Relaxed structures from a DFT study of interstitial H near the interface of amorphous Al2O3 on monolayer MoS2

They can include metastable forms and reference structures, such as a clean host or a free molecule. Learned potentials proposed many of the starting structures, and made any amorphous part.

A periodic cell (Al60H9Mo16O94S32, charge -1), relaxed in r2SCAN+rVV10:
211
Lattice="12.6898 0 0 0 10.9897 0 0 0 19.6064" pbc="T T T"
S 3.639 1.56 1.539
S 6.805 1.558 1.537
S 9.979 1.556 1.538
S 5.217 4.299 1.538
S 8.39 4.303 1.529
S 11.579 4.301 1.525
S 0.474 7.049 1.508
S 3.647 7.041 1.527
S 6.806 7.05 1.536
S 9.972 7.061 1.522
S 2.07 9.793 1.538
S 5.226 9.798 1.542
S 8.391 9.8 1.533
S 11.544 9.8 1.539
S 0.442 1.569 1.607
S 2.046 4.293 1.568
Mo 2.058 0.64 3.096
Mo 5.223 0.641 3.099
Mo 8.39 0.64 3.093
Mo 11.556 0.632 3.109
Mo 0.461 3.406 3.131
Mo 3.636 3.386 3.111
Mo 6.808 3.389 3.097
Mo 9.984 3.399 3.086
Mo 2.055 6.137 3.084
Mo 5.224 6.127 3.096
Mo 8.396 6.134 3.085
Mo 11.571 6.144 3.065
Mo 0.455 8.878 3.071
Mo 3.65 8.868 3.093
Mo 6.814 8.883 3.095
Mo 9.975 8.887 3.096
S 9.976 1.568 4.644
S 11.556 4.344 4.633
S 6.813 7.049 4.65
S 0.463 7.054 4.633
S 9.988 7.051 4.636
S 2.043 9.772 4.612
S 3.638 1.547 4.655
S 0.462 1.554 4.668
S 6.809 1.558 4.658
S 2.056 4.327 4.67
S 5.226 4.3 4.662
S 8.399 4.306 4.652
S 3.639 7.041 4.654
S 5.226 9.796 4.655
S 8.395 9.801 4.66
S 11.571 9.786 4.652
H 1.907 10.703 6.585
H 8.33 7.056 6.758
H 8.996 1.989 7.051
H 3.201 2.406 7.306
O 11.365 3.573 7.336
O 2.225 2.703 7.364
O 2.257 10.982 7.442
O 4.708 2.149 7.727
O 11.639 6.636 7.67
O 8.513 6.97 7.705
O 10.538 9.208 7.653
O 12.328 0.713 7.818
O 9.429 1.672 7.849
O 0.738 8.971 7.84
O 6.625 4.662 7.924
O 3.828 4.874 8.06
Al 11.997 4.951 8.129
O 1.064 5.408 8.051
Al 1.315 1.388 8.237
Al 11.205 2.081 8.154
Al 10.227 7.609 8.187
Al 11.985 9.942 8.213
Al 0.763 7.214 8.275
O 2.719 7.654 8.262
Al 5.234 3.719 8.357
O 4.54 9.982 8.415
Al 2.192 4.128 8.484
Al 2.519 9.454 8.456
Al 5.14 0.713 8.643
Al 7.106 6.155 8.586
O 5.604 7.221 8.555
Al 3.947 6.497 8.728
O 6.826 1.104 9.03
O 0.507 2.847 9.224
Al 8.513 1.413 9.377
Al 5.536 8.822 9.353
O 2.31 1.148 9.674
O 10.866 1.98 9.911
O 11.576 4.882 9.859
O 10.112 7.268 9.888
O 0.231 7.377 9.976
O 12.017 9.976 9.997
O 9.352 0.083 10.176
O 5.282 3.559 10.156
O 2.656 3.833 10.166
O 6.941 9.327 10.214
O 2.195 9.688 10.232
O 7.601 6.215 10.283
O 4.817 0.785 10.414
O 3.652 6.256 10.473
O 7.991 2.584 10.61
Al 1.643 2.466 10.666
Al 11.812 3.31 10.669
Al 11.202 0.347 10.82
Al 6.137 2.058 10.808
Al 11.54 6.458 10.762
Al 3.182 0.24 10.948
O 4.662 8.644 10.865
Al 0.549 8.914 10.899
Al 3.982 4.582 11.15
Al 8.233 10.114 11.089
Al 8.938 7.165 11.3
O 0.116 1.002 11.406
Al 3.329 7.693 11.54
O 0.524 3.32 11.845
Al 6.859 5.616 11.762
O 9.168 8.849 11.839
Al 5.669 9.815 11.902
Al 8.853 3.124 12.031
O 10.575 3.538 12.018
O 7.042 0.069 12.068
O 2.618 1.737 12.137
O 10.233 6.227 12.079
O 1.68 8.055 12.113
O 12.576 5.757 12.247
O 5.341 5.012 12.299
O 11.987 8.434 12.291
O 3.989 10.454 12.402
O 10.643 10.86 12.502
O 5.915 2.305 12.593
O 7.739 4.325 12.647
O 2.896 4.468 12.708
O 7.769 6.798 12.712
Al 0.785 1.582 12.92
Al 10.52 9.149 13.023
Al 1.045 4.509 13.113
Al 10.968 4.953 13.077
Al 0.433 7.235 13.139
O 3.885 7.222 13.126
O 8.836 1.797 13.158
O 6.197 8.875 13.298
Al 7.101 1.24 13.601
Al 3.229 2.744 13.646
Al 10.342 1.087 13.712
Al 6.122 3.83 13.689
O 1.458 0.047 13.778
Al 3.206 10.773 13.896
O 12.03 1.577 14.089
Al 8.163 5.749 14.08
Al 3.398 5.795 14.132
O 1.527 6.017 14.148
O 1.5 2.892 14.156
O 12.212 4.388 14.303
O 9.671 4.805 14.304
Al 4.936 8.106 14.309
O 4.416 3.849 14.501
O 9.465 8.709 14.479
O 3.746 1.28 14.679
O 12.04 7.192 14.683
O 6.923 2.612 14.806
O 6.647 5.233 14.793
Al 7.502 9.174 14.8
O 6.984 10.927 14.816
O 3.67 9.419 14.939
O 11.731 9.791 14.93
H 4.671 6.664 15.086
Al 0.3 10.97 15.092
O 9.8 0.48 15.223
Al 12.618 2.857 15.391
O 6.111 8.404 15.639
Al 0.058 5.672 15.679
O 8.502 6.598 15.7
Al 10.164 7.164 15.755
Al 9.925 4.376 16.038
O 3.203 5.479 16.028
Al 12.534 8.408 16.01
Al 10.057 9.846 16.037
O 10.822 2.85 16.229
Al 4.4 4.222 16.245
O 1.159 9.639 16.226
O 0.546 1.305 16.256
Al 4.097 1.382 16.433
O 11.016 5.698 16.418
O 0.66 4.13 16.497
Al 2.899 9.462 16.513
O 8.301 9.681 16.481
Al 7.047 2.763 16.571
Al 7.111 5.52 16.571
Al 7.088 0.026 16.674
Al 9.866 1.437 16.691
O 0.911 7.033 16.677
O 8.357 4.151 16.79
O 10.899 8.391 16.793
O 5.76 1.312 16.888
O 3.367 2.934 16.915
O 5.916 4.091 17.025
O 3.041 0.141 17.226
O 8.179 1.467 17.168
Al 2.531 6.556 17.278
Al 5.594 8.085 17.261
O 3.621 8.058 17.355
O 10.612 0.056 17.5
Al 1.973 3.853 17.627
Al 1.399 0.779 17.681
O 6.341 6.631 17.694
O 5.973 9.791 17.809
H 11.39 10.935 18.074
O 2.392 5.305 18.469
H 5.495 10.233 18.517
O 1.51 2.36 18.56
O 0.411 10.827 18.748
H 0.503 9.876 18.822
H 0.955 2.379 19.357

A periodic cell (Al60H9Mo16O94S32, charge +1), relaxed in r2SCAN+rVV10:
211
Lattice="12.6898 0 0 0 10.9897 0 0 0 19.6064" pbc="T T T"
S 3.644 1.61 1.534
S 6.813 1.608 1.535
S 9.982 1.606 1.54
S 5.225 4.35 1.535
S 8.396 4.353 1.531
S 11.578 4.354 1.525
S 0.472 7.103 1.51
S 3.654 7.092 1.523
S 6.813 7.099 1.539
S 9.973 7.111 1.528
S 2.07 9.846 1.54
S 5.236 9.847 1.528
S 8.396 9.85 1.536
S 11.537 9.85 1.55
S 0.441 1.617 1.608
S 2.049 4.351 1.557
Mo 2.062 0.696 3.096
Mo 5.227 0.69 3.09
Mo 8.394 0.69 3.095
Mo 11.556 0.683 3.113
Mo 3.642 3.437 3.101
Mo 6.812 3.438 3.095
Mo 9.988 3.448 3.088
Mo 0.464 3.459 3.123
Mo 2.059 6.193 3.081
Mo 5.228 6.177 3.094
Mo 8.4 6.182 3.089
Mo 11.573 6.195 3.068
Mo 0.454 8.928 3.075
Mo 3.658 8.918 3.083
Mo 6.817 8.934 3.094
Mo 9.975 8.935 3.103
S 3.646 1.6 4.647
S 9.978 1.618 4.649
S 11.562 4.393 4.632
S 0.468 7.104 4.635
S 3.643 7.096 4.649
S 9.991 7.099 4.642
S 2.05 9.823 4.604
S 5.227 9.848 4.649
S 0.466 1.609 4.667
S 6.809 1.606 4.655
S 5.227 4.348 4.659
S 2.061 4.378 4.66
S 8.402 4.353 4.653
S 6.814 7.099 4.651
S 11.572 9.838 4.658
S 8.394 9.851 4.663
H 1.944 10.655 6.578
H 8.298 7.005 6.756
H 9.007 2.209 7.095
H 3.199 2.338 7.305
O 11.391 3.53 7.32
O 2.229 2.642 7.358
O 2.257 10.922 7.456
O 11.653 6.602 7.669
O 8.499 6.907 7.699
O 10.529 9.164 7.653
O 12.321 0.665 7.841
O 9.395 1.75 7.847
O 4.694 2.051 7.802
O 0.739 8.92 7.868
O 6.635 4.563 8.013
Al 11.206 2.047 8.141
O 3.833 4.791 8.111
Al 12.007 4.916 8.098
O 1.074 5.36 8.066
Al 1.327 1.328 8.232
Al 10.22 7.559 8.154
Al 11.977 9.89 8.211
Al 0.764 7.163 8.287
O 2.717 7.595 8.303
Al 5.231 3.623 8.405
O 4.512 9.914 8.45
Al 2.173 4.052 8.493
Al 2.507 9.396 8.461
Al 7.108 6.089 8.593
O 5.596 7.146 8.575
Al 5.122 0.63 8.721
Al 3.934 6.423 8.743
O 6.787 1.138 9.167
O 0.533 2.795 9.221
Al 8.509 1.49 9.381
Al 5.5 8.736 9.36
O 2.366 1.092 9.675
O 11.58 4.854 9.836
O 10.893 1.974 9.915
O 10.103 7.208 9.86
O 0.23 7.33 10.001
O 12.005 9.925 10.004
O 9.355 0.116 10.093
O 5.25 3.434 10.21
O 2.638 3.765 10.182
O 6.855 9.417 10.207
O 7.582 6.231 10.304
O 2.171 9.63 10.258
O 3.67 6.193 10.511
O 4.849 0.529 10.557
O 8.018 2.654 10.639
Al 1.631 2.381 10.662
Al 11.809 3.31 10.658
Al 11.52 6.415 10.729
Al 11.23 0.346 10.774
Al 6.205 1.985 10.862
O 4.664 8.583 10.908
Al 0.55 8.866 10.905
Al 3.111 0.123 10.975
Al 8.228 10.17 10.998
Al 3.988 4.495 11.114
Al 8.934 7.168 11.265
O 0.181 0.941 11.378
Al 3.362 7.604 11.59
O 9.157 8.877 11.707
Al 5.652 10.021 11.694
O 0.507 3.261 11.846
Al 6.832 5.681 11.79
O 7.084 0.239 11.975
O 10.575 3.568 12.021
Al 8.851 3.197 12.061
O 10.219 6.249 12.091
O 2.639 1.661 12.173
O 1.712 7.957 12.152
O 5.315 5.035 12.304
O 12.553 5.722 12.259
O 12.013 8.447 12.32
O 10.62 10.906 12.446
O 3.921 10.293 12.491
O 5.869 2.354 12.626
O 2.869 4.432 12.661
O 7.715 4.394 12.713
O 7.75 6.868 12.735
Al 0.748 1.563 12.919
Al 10.49 9.183 12.901
Al 0.998 4.456 13.103
Al 10.962 4.97 13.09
Al 0.407 7.199 13.147
O 8.824 1.883 13.209
O 6.243 9.099 13.19
O 3.96 7.202 13.287
Al 7.087 1.353 13.6
Al 3.216 2.767 13.631
Al 10.315 1.095 13.697
Al 6.073 3.905 13.692
O 1.407 0.059 13.798
Al 3.142 10.92 13.891
Al 3.36 5.668 14.026
Al 4.794 8.572 14.009
O 12.003 1.567 14.085
O 1.485 2.881 14.143
Al 8.174 5.79 14.087
O 1.524 5.925 14.166
O 12.188 4.355 14.32
O 9.675 4.827 14.337
O 9.376 8.892 14.296
O 4.35 3.96 14.503
Al 7.586 9.323 14.548
O 3.753 1.369 14.68
O 11.996 7.121 14.703
O 6.896 0.013 14.756
O 6.882 2.726 14.822
O 6.568 5.432 14.828
O 11.704 9.767 14.946
O 3.708 9.616 14.986
H 6.102 7.035 15.131
Al 0.261 10.953 15.114
O 9.754 0.459 15.191
Al 12.615 2.831 15.394
O 5.841 7.984 15.376
Al 0.083 5.628 15.677
O 8.546 6.627 15.702
O 3.633 5.925 15.827
Al 10.245 6.995 15.86
Al 9.993 9.785 15.938
Al 9.95 4.292 16.045
Al 12.518 8.407 16.002
O 10.827 2.779 16.241
O 1.167 9.617 16.155
O 0.518 1.298 16.269
Al 4.417 4.388 16.281
O 8.162 9.621 16.315
Al 4.077 1.48 16.435
O 0.715 4.114 16.481
O 11.066 5.574 16.503
Al 2.875 9.575 16.537
Al 7.048 0.052 16.59
Al 7.025 2.779 16.594
Al 7.169 5.52 16.637
O 0.933 7.017 16.623
Al 9.856 1.369 16.685
O 10.849 8.348 16.75
O 8.37 4.148 16.789
O 5.74 1.36 16.882
O 3.376 3.057 16.852
O 5.935 4.147 17.041
O 8.157 1.448 17.115
Al 2.6 6.649 17.126
O 3.008 0.241 17.233
Al 5.486 8.059 17.181
O 3.608 8.166 17.342
O 5.858 9.793 17.517
O 10.522 10.929 17.456
O 6.377 6.712 17.639
Al 1.351 0.818 17.718
Al 1.981 3.846 17.655
H 11.278 10.758 18.047
O 2.637 5.323 18.215
H 5.329 10.249 18.183
O 1.528 2.387 18.587
O 0.331 10.766 18.619
H 0.617 10.156 19.3
H 1.031 2.391 19.429

A periodic cell (Al60H9Mo16O94S32, charge +1), relaxed in r2SCAN+rVV10:
211
Lattice="12.6898 0 0 0 10.9897 0 0 0 19.6064" pbc="T T T"
S 3.582 1.719 1.52
S 6.747 1.72 1.526
S 9.912 1.719 1.532
S 1.979 4.467 1.533
S 5.163 4.466 1.526
S 8.328 4.471 1.526
S 11.506 4.468 1.517
S 0.401 7.215 1.502
S 3.588 7.205 1.518
S 6.747 7.216 1.545
S 9.904 7.223 1.525
S 2.008 9.953 1.533
S 5.171 9.958 1.528
S 8.327 9.96 1.533
S 11.468 9.961 1.539
S 0.37 1.731 1.592
Mo 1.993 0.809 3.078
Mo 5.161 0.804 3.083
Mo 8.326 0.802 3.088
Mo 11.488 0.795 3.101
Mo 3.575 3.549 3.082
Mo 0.393 3.571 3.108
Mo 6.745 3.55 3.088
Mo 9.92 3.561 3.081
Mo 1.99 6.305 3.071
Mo 5.161 6.291 3.091
Mo 8.332 6.296 3.089
Mo 11.505 6.305 3.064
Mo 0.385 9.041 3.064
Mo 3.59 9.031 3.079
Mo 6.75 9.047 3.097
Mo 9.909 9.048 3.099
S 3.576 1.715 4.63
S 6.741 1.719 4.648
S 9.91 1.731 4.639
S 1.994 4.484 4.644
S 5.157 4.457 4.648
S 8.334 4.463 4.648
S 11.496 4.5 4.63
S 0.4 7.216 4.626
S 3.572 7.207 4.643
S 9.927 7.212 4.639
S 1.978 9.941 4.589
S 5.158 9.964 4.647
S 0.4 1.722 4.652
S 6.745 7.211 4.654
S 8.33 9.966 4.661
S 11.506 9.952 4.65
H 1.994 10.63 6.576
H 8.359 6.989 6.76
H 9.094 1.975 7.065
H 3.207 2.308 7.299
O 11.379 3.512 7.332
O 2.236 2.618 7.352
O 2.304 10.895 7.457
O 4.724 2.02 7.739
O 11.66 6.584 7.694
O 8.534 6.889 7.707
O 10.552 9.146 7.654
O 12.357 0.629 7.827
O 9.488 1.625 7.871
O 0.762 8.893 7.859
O 6.652 4.549 7.981
O 1.075 5.334 8.046
O 3.864 4.78 8.076
Al 12.004 4.893 8.117
Al 1.344 1.29 8.224
Al 11.284 2.033 8.196
Al 10.24 7.552 8.187
Al 12.004 9.867 8.215
Al 0.781 7.139 8.289
O 2.74 7.564 8.286
Al 5.258 3.591 8.356
Al 2.213 4.059 8.436
O 4.569 9.87 8.426
Al 2.536 9.363 8.457
Al 7.137 6.064 8.58
O 5.634 7.128 8.575
Al 5.168 0.593 8.659
Al 3.973 6.411 8.732
O 6.842 1.052 9.099
O 0.46 2.726 9.213
Al 8.562 1.377 9.383
Al 5.556 8.719 9.372
O 2.354 1.09 9.669
O 11.585 4.836 9.861
O 10.128 7.227 9.9
O 10.862 1.924 9.96
O 0.268 7.305 10.007
O 12.033 9.893 10.006
O 2.603 3.748 10.127
O 9.379 0.021 10.171
O 5.245 3.37 10.15
O 2.199 9.628 10.236
O 7.627 6.182 10.285
O 6.918 9.324 10.264
O 4.872 0.552 10.476
O 3.696 6.157 10.489
Al 1.604 2.369 10.646
O 8.017 2.544 10.627
Al 11.784 3.277 10.678
Al 11.226 0.272 10.819
Al 6.193 1.916 10.804
Al 11.555 6.41 10.757
Al 3.155 0.14 10.943
O 4.694 8.55 10.902
Al 0.599 8.85 10.901
Al 3.975 4.438 11.055
Al 8.255 10.09 11.1
Al 8.95 7.138 11.298
O 0.159 0.9 11.409
Al 3.432 7.556 11.605
Al 6.851 5.601 11.741
O 0.496 3.237 11.845
Al 5.663 9.906 11.784
O 9.175 8.817 11.864
O 7.082 0.132 12.04
Al 8.857 3.11 12.036
O 10.567 3.54 12.043
O 10.252 6.236 12.117
O 1.784 7.939 12.147
O 2.615 1.668 12.151
O 5.323 4.926 12.208
O 12.588 5.71 12.272
O 12.071 8.416 12.325
O 3.946 10.349 12.417
O 10.648 10.81 12.519
O 5.873 2.248 12.593
O 7.728 4.312 12.648
O 2.886 4.375 12.614
O 7.744 6.79 12.715
Al 0.772 1.53 12.92
Al 10.556 9.083 13.016
Al 1.021 4.434 13.091
Al 10.96 4.944 13.101
Al 0.494 7.184 13.145
O 8.841 1.809 13.204
O 4.05 7.116 13.26
O 6.22 9.006 13.269
Al 7.106 1.264 13.603
Al 3.211 2.72 13.632
Al 6.038 3.787 13.556
Al 10.342 1.048 13.712
O 1.444 0.032 13.819
Al 3.183 10.81 13.871
Al 3.431 5.59 13.975
O 12.022 1.55 14.104
Al 8.135 5.74 14.077
O 1.486 2.866 14.154
O 1.596 5.856 14.169
Al 4.917 8.319 14.221
O 12.191 4.363 14.331
O 9.642 4.829 14.345
O 4.312 3.932 14.531
O 6.451 5.356 14.524
O 9.52 8.577 14.501
O 3.787 1.29 14.642
O 12.179 7.187 14.698
O 6.908 2.729 14.783
Al 7.437 9.195 14.781
O 6.918 10.969 14.833
O 3.684 9.473 14.943
O 11.736 9.78 14.998
Al 0.298 10.963 15.134
O 9.789 0.441 15.224
Al 12.62 2.842 15.388
H 6.182 5.036 15.405
O 6.043 8.225 15.577
Al 0.098 5.667 15.664
O 3.784 6.069 15.705
O 8.424 6.541 15.784
Al 10.121 7.167 15.76
Al 12.565 8.398 16.043
Al 10.072 9.817 16.049
Al 9.96 4.37 16.066
O 10.831 2.84 16.242
O 1.196 9.636 16.245
O 0.548 1.319 16.283
Al 4.134 1.452 16.38
Al 4.258 4.486 16.439
O 11.028 5.717 16.398
O 8.257 9.666 16.415
Al 7.044 2.848 16.548
O 0.693 4.14 16.514
Al 2.933 9.557 16.534
Al 7.109 0.11 16.655
Al 9.891 1.413 16.686
O 1.021 6.997 16.68
O 3.376 2.972 16.811
O 10.903 8.35 16.809
O 5.787 1.468 16.893
O 8.402 4.2 16.927
O 5.97 4.375 16.86
Al 7.353 5.679 17.027
Al 2.732 6.694 17.018
O 8.196 1.531 17.105
O 3.075 0.223 17.212
Al 5.635 8.177 17.285
O 3.707 8.192 17.383
O 10.576 0.016 17.508
Al 1.995 3.772 17.603
Al 1.411 0.785 17.7
O 5.97 9.919 17.696
O 2.998 5.182 17.878
O 6.486 6.849 17.936
H 11.356 10.876 18.083
H 5.492 10.352 18.414
O 1.569 2.363 18.593
O 0.354 10.846 18.687
H 0.578 10.03 19.135
H 1.018 2.357 19.404

A periodic cell (Al60H9Mo16O94S32, net moment 1 μB), relaxed in r2SCAN+rVV10:
211
Lattice="12.6898 0 0 0 10.9897 0 0 0 19.6064" pbc="T T T"
S 3.627 1.631 1.533
S 6.792 1.63 1.534
S 9.962 1.629 1.537
S 5.205 4.373 1.533
S 8.376 4.377 1.529
S 11.559 4.375 1.524
S 0.454 7.123 1.506
S 3.633 7.115 1.524
S 6.792 7.123 1.538
S 9.955 7.133 1.524
S 2.055 9.864 1.537
S 5.213 9.869 1.54
S 8.376 9.871 1.534
S 11.522 9.871 1.541
S 0.425 1.643 1.603
S 2.028 4.37 1.555
Mo 2.042 0.715 3.09
Mo 5.208 0.714 3.094
Mo 8.374 0.712 3.092
Mo 11.539 0.705 3.106
Mo 0.444 3.48 3.124
Mo 3.622 3.459 3.099
Mo 6.793 3.461 3.094
Mo 9.968 3.471 3.086
Mo 2.039 6.212 3.08
Mo 5.208 6.199 3.095
Mo 8.38 6.205 3.087
Mo 11.554 6.216 3.066
Mo 3.635 8.94 3.089
Mo 0.436 8.95 3.068
Mo 6.799 8.956 3.097
Mo 9.958 8.958 3.099
S 3.623 1.622 4.646
S 9.96 1.64 4.644
S 11.542 4.414 4.634
S 0.448 7.127 4.631
S 9.972 7.122 4.639
S 2.026 9.846 4.603
S 0.447 1.628 4.663
S 6.792 1.63 4.655
S 2.042 4.398 4.66
S 5.208 4.37 4.657
S 8.383 4.376 4.652
S 3.622 7.114 4.651
S 6.796 7.12 4.651
S 5.209 9.871 4.654
S 8.378 9.874 4.661
S 11.555 9.86 4.652
H 1.941 10.649 6.579
H 8.3 7.035 6.767
H 9.001 1.973 7.061
H 3.189 2.346 7.305
O 11.351 3.526 7.331
O 2.216 2.65 7.355
O 2.26 10.924 7.452
O 10.523 9.165 7.649
O 11.628 6.598 7.682
O 8.493 6.927 7.71
O 12.32 0.659 7.819
O 4.697 2.075 7.759
O 9.422 1.643 7.86
O 0.731 8.918 7.853
O 6.62 4.592 7.968
O 1.05 5.359 8.049
O 3.829 4.818 8.089
Al 11.98 4.909 8.114
Al 1.31 1.329 8.225
Al 11.21 2.037 8.159
Al 10.21 7.569 8.183
Al 11.974 9.891 8.21
Al 0.751 7.163 8.286
O 2.707 7.595 8.3
Al 5.228 3.644 8.378
O 4.524 9.913 8.447
Al 2.18 4.078 8.464
Al 2.503 9.398 8.469
Al 7.099 6.1 8.592
O 5.593 7.162 8.589
Al 5.131 0.642 8.674
Al 3.935 6.441 8.758
O 6.81 1.078 9.094
O 0.475 2.781 9.214
Al 8.518 1.397 9.393
Al 5.508 8.753 9.39
O 2.318 1.107 9.665
O 10.85 1.934 9.923
O 11.556 4.847 9.85
O 10.092 7.235 9.891
O 0.224 7.328 9.994
O 11.997 9.917 9.997
O 2.621 3.776 10.149
O 9.341 0.045 10.175
O 5.258 3.46 10.181
O 2.166 9.653 10.244
O 7.589 6.187 10.294
O 6.882 9.336 10.268
O 4.823 0.651 10.465
O 3.663 6.191 10.516
Al 1.609 2.405 10.649
O 7.991 2.564 10.636
Al 11.776 3.282 10.657
Al 11.195 0.297 10.816
Al 6.155 1.961 10.832
Al 11.519 6.42 10.751
O 4.651 8.57 10.92
Al 0.551 8.87 10.901
Al 3.139 0.176 10.951
Al 3.972 4.489 11.11
Al 8.219 10.105 11.103
Al 8.921 7.142 11.301
O 0.124 0.919 11.405
Al 3.362 7.599 11.621
O 0.483 3.254 11.832
Al 6.832 5.599 11.764
O 9.146 8.826 11.847
Al 5.649 9.873 11.842
O 10.55 3.527 12.017
O 7.041 0.127 12.05
O 2.597 1.688 12.134
Al 8.834 3.113 12.055
O 10.218 6.219 12.095
O 1.705 7.974 12.134
O 5.309 4.983 12.3
O 12.556 5.714 12.251
O 12.004 8.417 12.305
O 3.946 10.395 12.416
O 10.618 10.834 12.509
O 5.868 2.281 12.612
O 2.859 4.398 12.644
O 7.702 4.311 12.677
O 7.736 6.782 12.721
Al 0.761 1.533 12.915
Al 10.514 9.117 13.013
Al 0.992 4.436 13.094
Al 10.947 4.931 13.08
Al 0.428 7.191 13.135
O 8.823 1.803 13.204
O 3.885 7.162 13.288
O 6.215 8.962 13.277
Al 7.086 1.248 13.623
Al 3.207 2.698 13.623
Al 10.327 1.06 13.722
Al 6.073 3.803 13.662
O 1.444 0.028 13.803
Al 3.186 10.775 13.898
Al 3.348 5.618 14.014
O 12.016 1.549 14.096
O 1.481 2.862 14.14
Al 8.155 5.733 14.079
O 1.523 5.885 14.158
O 12.179 4.348 14.306
O 9.648 4.784 14.309
Al 4.963 8.222 14.265
O 4.344 3.889 14.484
H 5.726 6.486 14.514
O 9.478 8.677 14.488
O 3.756 1.279 14.664
O 12.087 7.18 14.682
O 6.879 2.643 14.816
O 6.591 5.25 14.811
Al 7.502 9.19 14.814
O 6.979 10.942 14.839
O 3.669 9.429 14.944
O 11.739 9.777 14.963
Al 0.29 10.968 15.117
O 9.8 0.46 15.241
Al 12.609 2.842 15.392
Al 0.078 5.661 15.659
O 8.48 6.588 15.699
O 6.056 8.419 15.651
O 3.622 5.867 15.821
Al 10.152 7.16 15.762
Al 9.938 4.361 16.039
Al 12.559 8.4 16.017
Al 10.073 9.83 16.054
O 10.828 2.838 16.246
O 0.538 1.312 16.27
Al 4.42 4.337 16.254
O 1.172 9.653 16.262
Al 4.105 1.437 16.414
O 11.024 5.693 16.398
O 0.694 4.132 16.48
Al 2.918 9.519 16.531
O 8.295 9.667 16.474
Al 7.036 2.774 16.586
Al 7.141 5.537 16.639
O 0.987 7.022 16.631
Al 7.097 0.044 16.694
Al 9.873 1.422 16.706
O 3.369 3.012 16.822
O 8.36 4.157 16.787
O 10.914 8.365 16.8
O 5.76 1.343 16.896
O 5.925 4.126 17.04
Al 2.655 6.627 17.144
O 3.051 0.199 17.216
O 8.183 1.479 17.166
Al 5.618 8.14 17.314
O 3.671 8.147 17.383
O 10.606 0.035 17.514
Al 1.98 3.821 17.625
Al 1.393 0.771 17.687
O 6.371 6.679 17.713
O 6.02 9.839 17.839
H 11.377 10.912 18.099
O 2.641 5.286 18.223
H 5.543 10.283 18.549
O 1.546 2.354 18.563
O 0.392 10.843 18.754
H 0.519 9.908 18.917
H 1.043 2.352 19.399
